First-principles data

Compound	System	Method	Remark	Result
C2H4 adsorbed on GaN(0001), with OH on three in four of the top Ga atoms and H2O on the rest	coverage 0.95 per nm², intact	RPBE-D3//r2SCAN+rVV10	not checked against measurements; the slab has an unscreened polarization field; the surface is metastable, as it has a lower form	adsorption energy, negative when adsorption is favourable -0.28 eV
IrCl(CO)3 adsorbed on Si-terminated IrSi(011) (axes b < a < c) precovered with 3.8 N(CH3)2 per nm²	surface cell area 1.57 nm²	optB88-vdW//rev-vdW-DF2	the same calculation in rev-vdW-DF2 missed its lab check on clean surfaces; it may split as it lands	surface binding energy of the adsorbate, Eb (negative if bound) -2.26 eV
AlI₃ adsorbed on an aluminum-terminated Al₃Ta(110) slab precovered with 17.9 tantalum atoms per nm²	surface cell area 1.4 nm²	rev-vdW-DF2	this method missed its lab check on clean surfaces; an adsorbed state may be short-lived; it may split as it lands	surface binding energy of the adsorbate, Eb (negative if bound) -4.26 eV; weakening of adsorption relative to the clean surface (positive if weaker) -1.59 eV
TiBr₄ adsorbed on TiN(111) with a full monolayer of NH at the next N lattice sites	molecular adsorbate, areal density 1.08 nm⁻²	r2SCAN+rVV10	not checked against measurements; an idealized termination	adsorption energy, negative when adsorption is favourable -1.24 eV
NiCp(NO) adsorbed on Ni-terminated δ-Ni2Si(100) (axes b < a < c) precovered with 7.6 H per nm²	1.05 nm² cell	optB88-vdW//rev-vdW-DF2	the same calculation in rev-vdW-DF2 missed its lab check on clean surfaces; the layer rearranges into a higher form than its reference, and a lower one may exist	surface binding energy of the adsorbate, Eb (negative if bound) -2.41 eV
MeOH adsorbed on graphite(0001)	molecular adsorbate, areal density 0.77 nm⁻²	RPBE-D3//r2SCAN+rVV10	-	adsorption energy, negative when adsorption is favourable -0.24 eV
atomic N adsorbed on fluorinated monoclinic ZrO2(001), with 7.5 bridging F per nm²	adsorbate loading of 0.93 per nm²	r2SCAN+rVV10	not checked against measurements; a bond of the surface opens	adsorption energy, negative when adsorption is favourable -1.65 eV; adsorption energy with respect to 1/2 N₂(g) 3.14 eV
Al(CH₂CHCH₂)(CH₃)₂(ads) on NiAl(100) with Al termination	-	optB88-vdW//rev-vdW-DF2	the same calculation in rev-vdW-DF2 missed its lab check	surface binding energy of the adsorbate, Eb (negative if bound) -2.75 eV; E_f [reference phases: Al(s), CH₄(g), H₂(g)] 1.65 eV
SiH₃Cl on the Si-terminated CoSi₂(111) surface with a precoverage of 4.0 Cp per nm²	surface cell area 1.49 nm²	r2SCAN+rVV10//rev-vdW-DF2	the same calculation in rev-vdW-DF2 missed its lab check on clean surfaces; the layer has a lower arrangement that the search missed	surface binding energy of the adsorbate, Eb (negative if bound) -0.41 eV
CO2 adsorbed on Si(111), with one Cl on each top Si atom	coverage 0.87 per nm², intact	rev-vdW-DF2//r2SCAN+rVV10	not checked against measurements	adsorption energy, negative when adsorption is favourable -0.12 eV
adsorbed SiH₄ on the silicon-terminated (111) surface of C54-phase TiSi₂ already bearing 5.9 iodine adatoms per square nanometer	surface cell area 1.36 nm²	r2SCAN+rVV10//rev-vdW-DF2	the same calculation in rev-vdW-DF2 missed its lab check on clean surfaces; the layer has a lower arrangement that the search missed	surface binding energy of the adsorbate, Eb (negative if bound) -0.21 eV
SiHCl₃ adsorbate on the Si termination of NiSi₂(111) with an existing CH₂CHCH₂ adlayer (5.2 CH₂CHCH₂ nm⁻²)	surface cell area 1.15 nm²	RPBE//rev-vdW-DF2	the same calculation in rev-vdW-DF2 missed its lab check on clean surfaces; the surface itself rearranges; the layer has a lower arrangement that the search missed; the search may have missed a lower arrangement of the layer	surface binding energy of the adsorbate, Eb (negative if bound) 0.18 eV; weakening of adsorption relative to the clean surface (positive if weaker) -0.05 eV
H₂O₂ on Mo(110) with 12.5 preadsorbed CO per nm²	surface cell area 1.12 nm²	RPBE//rev-vdW-DF2	the same calculation in rev-vdW-DF2 missed its lab check on clean surfaces	surface binding energy of the adsorbate, Eb (negative if bound) 1.01 eV
N2H4 adsorbed on hydroxylated bixbyite In2O3(111), with 3.4 bridging OH per nm²	coverage 0.56 per nm², intact	HSE06-D3//r2SCAN+rVV10	not checked against measurements	adsorption energy, negative when adsorption is favourable -1.36 eV
OH on AlN(0001) with F:top-Al = 3:4	molecular adsorbate, areal density 1.00 nm⁻²	r2SCAN+rVV10	not checked against measurements; the slab has an unscreened polarization field; a bond of the surface opens	adsorption energy, negative when adsorption is favourable -2.55 eV
SiH2(NHtBu)2 adsorbed on bare hexagonal La2O3(0001)	molecular adsorbate, areal density 0.83 nm⁻²	RPBE-D3//r2SCAN+rVV10	not checked against measurements	adsorption energy, negative when adsorption is favourable -1.40 eV
Ta(NtBu)(NEt2)3 adsorbed on bare β-Ga2O3(010)	molecular adsorbate, areal density 0.49 nm⁻²	RPBE-D3//r2SCAN+rVV10	not checked against measurements; the surface is metastable, as it has a lower form	adsorption energy, negative when adsorption is favourable -3.01 eV
WF6 adsorbed on fluorinated wurtzite ZnO(0001), with 5.6 bridging F per nm²	coverage 0.92 per nm², intact	rev-vdW-DF2//r2SCAN+rVV10	not checked against measurements; the slab has an unscreened polarization field; at best metastable, as a reacted form is lower in r2SCAN+rVV10; a bond of the surface opens	adsorption energy, negative when adsorption is favourable -0.64 eV
O2 adsorbed on Al/Ru-terminated RuAl(110)	-	optB88-vdW//rev-vdW-DF2	the same calculation in rev-vdW-DF2 missed its lab check; some starts fell apart, so it may be short-lived	surface binding energy of the adsorbate, Eb (negative if bound) -2.29 eV; formation energy ΔEf with respect to gaseous H₂O and H₂ 2.48 eV
Ru(PhEt)(chd) adsorbed on Ru(10-15) precovered with 11.8 H per nm²	1.69 nm² cell, PhEt: ethylbenzene, chd: 1,3-cyclohexadiene	RPBE//rev-vdW-DF2	the same calculation in rev-vdW-DF2 missed its lab check on clean surfaces; an adsorbate's ring lies on the surface, and has nearly left its metal	surface binding energy of the adsorbate, Eb (negative if bound) -0.33 eV
SiH2(NHtBu)2 adsorbed on bare MgO(100)	molecular adsorbate, areal density 0.71 nm⁻²	ωB97M-V//r2SCAN+rVV10	not checked against measurements	adsorption energy, negative when adsorption is favourable -1.75 eV
RhCl(CO)2 adsorbed on Si-terminated MnP-type RhSi(011) (axes b < a < c) precovered with 7.6 CH3 per nm²	surface cell area 1.58 nm²	RPBE//rev-vdW-DF2	the same calculation in rev-vdW-DF2 missed its lab check on clean surfaces; the surface itself rearranges; the layer rearranges into a higher form than its reference, and a lower one may exist; the search may have missed a lower arrangement of the layer	surface binding energy of the adsorbate, Eb (negative if bound) 0.55 eV
CH₃ adsorbate on the silicon-terminated (101̄2) face of NbSi₂ already covered by 13.7 additional silicon atoms per square nanometer	surface cell area 1.53 nm²	optB88-vdW//rev-vdW-DF2	the same calculation in rev-vdW-DF2 missed its lab check on clean surfaces; the surface itself rearranges; the layer rearranges into a higher form than its reference, and a lower one may exist; the layer has a lower arrangement that the search missed	surface binding energy of the adsorbate, Eb (negative if bound) -2.86 eV; weakening of adsorption relative to the clean surface (positive if weaker) -0.38 eV
C₂H₄(ads) on (Al,Rh)-terminated RhAl(110) with preadsorbed Al (11.9 nm⁻²)	surface cell area 1.01 nm²	RPBE//rev-vdW-DF2	the same calculation in rev-vdW-DF2 missed its lab check on clean surfaces	surface binding energy of the adsorbate, Eb (negative if bound) -0.38 eV; weakening of adsorption relative to the clean surface (positive if weaker) 0.07 eV
Mo(CO)6 adsorbed on Si-terminated Mo5Si3(110)	-	r2SCAN+rVV10//rev-vdW-DF2	the same calculation in rev-vdW-DF2 missed its lab check	surface binding energy of the adsorbate, Eb (negative if bound) -0.42 eV; E_form using solid Mo and CH₄, H₂O and H₂ gases as references 12.74 eV
Mo(PF₃)₆–MoSi₂(110) adsorption system (tetragonal substrate, molybdenum/silicon surface termination)	-	RPBE//rev-vdW-DF2	the same calculation in rev-vdW-DF2 missed its lab check	surface binding energy of the adsorbate, Eb (negative if bound) 0.43 eV; E_form using solid Mo and HF, PH₃ and H₂ gases as references -7.50 eV
SiH₃N(CH₃)₂ adsorbed on the mixed nickel/silicon-terminated (111) face of NiSi already covered with 6.9 chlorine atoms per square nanometer	surface cell area 1.16 nm²	r2SCAN+rVV10//rev-vdW-DF2	the same calculation in rev-vdW-DF2 missed its lab check on clean surfaces	surface binding energy of the adsorbate, Eb (negative if bound) -0.82 eV
Si2H6 adsorbed on Si/Ti-terminated Ti5Si3(0001)	-	RPBE//rev-vdW-DF2	the same calculation in rev-vdW-DF2 missed its lab check; the program warned about an electronic state	surface binding energy of the adsorbate, Eb (negative if bound) -1.68 eV; formation energy ΔEf with respect to gaseous SiH₄ and H₂ -1.56 eV
NO adsorbed on Ir(111) precovered with 2.9 PF3 per nm²	1.03 nm² cell	rev-vdW-DF2	this method missed its lab check on clean surfaces	surface binding energy of the adsorbate, Eb (negative if bound) -2.21 eV; weakening of adsorption relative to the clean surface (positive if weaker) 0.03 eV
HCl adsorbed on Si-terminated Mo3Si(110) precovered with 11.8 N per nm²	1.35 nm² cell	rev-vdW-DF2	this method missed its lab check on clean surfaces; the surface itself rearranges; the layer rearranges into a lower form than its reference; an adsorbed state may be short-lived; may include a further rebuilding of the surface	surface binding energy of the adsorbate, Eb (negative if bound) -0.23 eV; weakening of adsorption relative to the clean surface (positive if weaker) 0.06 eV
CF₄ over fluorinated rutile TiO₂(110) bearing F at 5.2 nm⁻² in terminal and 5.2 nm⁻² in bridging sites	molecular adsorbate, areal density 0.87 nm⁻²	r2SCAN+rVV10	not checked against measurements; depends on the slab's thickness; the surface is metastable, as it has a lower form	adsorption energy, negative when adsorption is favourable -0.22 eV
adsorption structure of AsH₃ on bare, non-hydroxylated β-Si₃N₄(0001)	molecular adsorbate, areal density 0.67 nm⁻²	ωB97M-V//r2SCAN+rVV10	not checked against measurements; the surface is metastable, as it has a lower form; at best metastable, as a reacted form is lower in r2SCAN+rVV10	adsorption energy, negative when adsorption is favourable -1.55 eV